DFT results

compound; system; functional; remark; result
methylated a-SiO2 (SiOCH model) with 2.8 Si-CH3 and 1.4 OH per nm²; reaction Mo(PhEt)2 → Mo(PhEt)* + PhEt (Mo(PhEt)2 = bis(ethylbenzene)molybdenum), in-plane cell area 1.45 nm², pressure of the gas 10 Pa; transition-state theory on r2SCAN+rVV10; "not checked against measurements; one patch of a glass that a learned potential made; the slab may have a lower form"; "Arrhenius activation energy for desorption of the gaseous product at 250 °C 0.63 eV; lg(A/s⁻¹), desorption of the gaseous product, T = 250 °C 17.8; log10 of the rate coefficient for desorption of the gaseous product in s⁻¹ at 250 °C 11.7"
amorphous HfO2 surface bearing 6.7 OH groups per nm²; "reaction C3H4F3S* + H* → CF3C2H4SH at a full inhibitor layer of CF3C2H4SH (bound by CF3C2H4SH + OH* → C3H4SF3* + H2O; 3.3 per nm²), in-plane cell area 1.19 nm²"; transition-state theory on rev-vdW-DF2//r2SCAN+rVV10; "r2SCAN+rVV10 missed its lab check on layers' densities and losses; one patch of a glass that a learned potential made"; "Arrhenius activation energy for desorption of the gaseous product at 250 °C 1.21 eV; log10 of the rate coefficient for desorption of the gaseous product in s⁻¹ at 250 °C 6.7"
clean, unfunctionalized surface of amorphous Al2O3; "reaction [C6H5N]H* + Ru(EtCp)2 → [C6H5N]Ru(EtCp)* + EtCpH (Ru(EtCp)2 = bis(ethylcyclopentadienyl)ruthenium) at a full inhibitor layer of aniline (bound by aniline → C6H6N* + H*; 2.7 per nm²), in-plane cell area 1.11 nm², pressure of the gas 10 Pa"; transition-state theory on HSE06-D3(BJ)//r2SCAN+rVV10; "not checked against measurements; one patch of a glass that a learned potential made; the separated products may be too high; with estimated vibrations"; "Arrhenius activation energy for desorption of the gaseous product at 250 °C 0.60 eV; log10 of the rate coefficient for desorption of the gaseous product in s⁻¹ at 250 °C 12.2"